Simulation summary

Crystal  Case  Theory  Remark  Shift in C 1s binding energy from that of C bonded to 3 H and Al in gaseous trimethylaluminum (TMA) [eV]
amorphous SiO2 surface with F at an areal density of 4.1 atoms/nm²  C atom (in CH3; bonded to 3 H, and to Si of the surface) of reacted AlMe3 (split into C2H6Al (on F and O) and CH3 (on Si)), surface coverage 0.69 nm⁻²  HSE06 ΔSCF on r2SCAN+rVV10 geometries  not checked against measurements; one small patch, and a learned potential made the glass; the surface is metastable, as it has a lower form; other products may be lower  1.06